| compound | system | functional | remark | Arrhenius Ea of the reaction from the adsorbed state at 400 °C [eV] | log10 of the pre-exponential factor for the reaction from the adsorbed state in s⁻¹ at 400 °C | log10 of the rate constant from the adsorbed state in s⁻¹ at 400 °C |
|---|---|---|---|---|---|---|
| bare TiN(100) | reaction [C3H4F3S]* + MoCl5 → Cl* + [C3H4F3S]MoCl4 at a full inhibitor layer of CF3C2H4SH (bound by CF3C2H4SH → C3H4SF3* + ½ H2; 5.6 per nm²), less one molecule per cell,, 1.78 nm² cell, gas at 10 Pa | transition-state theory on r2SCAN+rVV10 | not checked against measurements; from a constrained structure, not a true saddle; its electronic state is in doubt; the top may be a constrained point on the way into the layer; with estimated vibrations | 1.06 | 11.2 | 3.2 |